Calculated properties

At the RPBE//rev-vdW-DF2 level, the reaction SiI3N(CH3)2* → SiI2N(CH3)2* + I* on Si-terminated C54-TiSi2(111) (remark: the reactant is unbound in this method, so this means little) shows an activation barrier from the adsorbed reactant of 0.44 eV.
According to optB88-vdW//rev-vdW-DF2, *CHCCC → *CCCC + *H over Ru(10-15) (remark: the same calculation in rev-vdW-DF2 missed its lab check) has an activation barrier from the adsorbed reactant of 0.74 eV.
At the optB88-vdW//rev-vdW-DF2 level, the dissociation of adsorbed MoCl into adsorbed Mo and Cl on Mo(110) with 23.2 preadsorbed B atoms per nm² (periodic surface cell of 1.12 square nanometres) (remark: the same calculation in rev-vdW-DF2 missed its lab check on clean surfaces' barriers) shows an activation barrier from the adsorbed reactant of 1.90 eV, a reverse activation barrier from the separately adsorbed products of 0.46 eV and an energy of the transition state less that on the clean surface, both relative to the gas of -0.31 eV.
According to RPBE//rev-vdW-DF2, the PtSi(011) surface reaction cyclo[CCHCHCHCH]* → cyclo[CCCHCHCH]* + H* (silicon termination, unit cell with b < a < c) has an activation barrier from the adsorbed reactant of 1.26 eV.
At the r²SCAN+rVV10//rev-vdW-DF2 level, decomposition of adsorbed CCHCHCHCCHC to adsorbed CCHCHCHC and adsorbed CHC on the Ir(111) surface (remark: the same calculation in rev-vdW-DF2 missed its lab check) shows an activation barrier from the adsorbed reactant of 1.73 eV.
At the RPBE//rev-vdW-DF2 level, H atom transfer from adsorbed RuH₂(PF₃)₂ to the Al-terminated RuAl(100) surface, leaving RuH(PF₃)₂* shows an activation barrier from the adsorbed reactant of 1.38 eV.
At the RPBE//rev-vdW-DF2 level, breakdown of CH₂C already adsorbed on Si-terminated NiSi₂(111) into CH₂* and adsorbed C (remark: the surface itself rearranges; a much lower path may exist) shows an activation barrier from the adsorbed reactant of 2.72 eV.
According to RPBE//rev-vdW-DF2, RhCl(PF₃)₂* → Rh(PF₃)₂* + Cl* on Rh(111) already carrying 5.7 × 10¹⁴ NH/cm² (periodic surface cell of 1.57 square nanometres) has an activation barrier from the adsorbed reactant of 0.39 eV, an energy of the transition state relative to the gas-phase reactant of -0.83 eV and an energy of the transition state less that on the clean surface, both relative to the gas of 0.78 eV.
At the r²SCAN+rVV10//rev-vdW-DF2 level, the reaction SiF2N(CH3)2* → N(CH3)2* + SiF2* on Ru/Si-terminated CsCl-type RuSi(110) (remark: the same calculation in rev-vdW-DF2 missed its lab check) shows an activation barrier from the adsorbed reactant of 1.28 eV.
At the rev-vdW-DF2 level, the elementary step CH₂CNC* → CH₂C* + CN* on CoSi(100) with mixed Co/Si termination (remark: this method missed its lab check) shows an activation barrier from the adsorbed reactant of 1.11 eV.
At the rev-vdW-DF2 level, CH₃NCH* dissociation to CH₂NCH* + H* on Si-terminated IrSi(011) (cell axes ordered b < a < c) (remark: this method missed its lab check) shows an activation barrier from the adsorbed reactant of 1.30 eV.
According to RPBE//rev-vdW-DF2, the reaction CH2CH* → C2H2* + H* on Al/Ni-terminated NiAl(110) has an activation barrier from the adsorbed reactant of 0.65 eV.
According to rev-vdW-DF2, the reaction WOI* → WO* + I* on Si-terminated tetragonal WSi2(112) (remark: this method missed its lab check; the surface itself rearranges) has an activation barrier from the adsorbed reactant of 0.56 eV.
At the optB88-vdW//rev-vdW-DF2 level, the surface reaction cyclo[CH₂CH₂CH₂CHCH](ads) → cyclo[CH₂CH₂CHCHCH](ads) + H(ads) on IrAl(110) with mixed Al/Ir termination (remark: the same calculation in rev-vdW-DF2 missed its lab check) shows an activation barrier from the adsorbed reactant of 0.92 eV and an energy of the transition state relative to the gas-phase reactant of -0.40 eV.
According to r²SCAN+rVV10//rev-vdW-DF2, the reaction Ti(CH3CH(CH2)CH3)Cl3* → TiCl3* + CH3CH(CH2)CH3* on Al-terminated γ-TiAl(110) (remark: the same calculation in rev-vdW-DF2 missed its lab check; the slab's lower magnetic state isn't used) has an activation barrier from the adsorbed reactant of 0.67 eV.
According to rev-vdW-DF2, the fragmentation of surface-bound MoO(OH)Cl₂ into surface-bound MoOCl₂ and OH on the (001) face of beta-Mo₂N terminated by molybdenum and nitrogen (remark: this method missed its lab check) has an activation barrier from the adsorbed reactant of 1.16 eV.
At the RPBE//rev-vdW-DF2 level, the reaction AlH3(N(CH3)3)* → AlH2(N(CH3)3)* + H* on Al/Sc-terminated Al3Sc(111) precovered with 6.9 Cl per nm² (periodic surface cell of 1.16 square nanometres) (remark: an adsorbed state may be short-lived; it may split as it lands) shows an activation barrier from the adsorbed reactant of 0.29 eV.
According to r²SCAN+rVV10//rev-vdW-DF2, the reaction SiF2I* → SiFI* + F* on Si-terminated tetragonal MoSi2(112) (remark: the same calculation in rev-vdW-DF2 missed its lab check; only an estimate, as no saddle converged) has an activation barrier from the adsorbed reactant of 0.33 eV.
According to rev-vdW-DF2, H atom transfer from adsorbed CH₃CH(CH₃)NCH to the Si-terminated CoSi₂(111) surface, leaving CH₃C(CH₃)NCH* (remark: this method missed its lab check) has an activation barrier from the adsorbed reactant of 1.07 eV.
At the RPBE//rev-vdW-DF2 level, the TaN(10-11) surface reaction CH₃C* → CH₂C* + H* (ε phase, N-terminated slab) (remark: the barrier may be too low, as DFT didn't follow the whole path; the saddle is mainly another motion than the bond's breaking) shows an activation barrier from the adsorbed reactant of 0.96 eV.
At the optB88-vdW//rev-vdW-DF2 level, the reaction Al(Me-amd)(CH3)2* → Al(Me-amd)(CH3)* + CH3* on Ni(111) (Me-amd: N,N'-dimethylacetamidinate) (remark: the same calculation in rev-vdW-DF2 missed its lab check) shows an activation barrier from the adsorbed reactant of 0.17 eV and an energy of the transition state relative to the gas-phase reactant of -1.73 eV.
At the r²SCAN+rVV10//rev-vdW-DF2 level, the elementary step cyclo[C(O)CHCHCHCHCHCHCH]* → cyclo[C(O)CCHCHCHCHCHCH]* + H* on the Cu(111) surface (remark: the same calculation in rev-vdW-DF2 missed its lab check) shows an activation barrier from the adsorbed reactant of 1.47 eV.
According to r²SCAN+rVV10//rev-vdW-DF2, the surface reaction Ti(NH₃)Cl_ads → Ti(NH₂)Cl_ads + H_ads on TiN(100), N/Ti termination (remark: the same calculation in rev-vdW-DF2 missed its lab check) has an activation barrier from the adsorbed reactant of 0.48 eV.
According to r²SCAN+rVV10//rev-vdW-DF2, the elementary step CH₃CCHCCH₂* → CH₃CCH* + CH₂C* on RhAl(110) with mixed Al/Rh termination (remark: the same calculation in rev-vdW-DF2 missed its lab check; the barrier may be too low, as DFT didn't follow the whole path) has an activation barrier from the adsorbed reactant of 1.31 eV.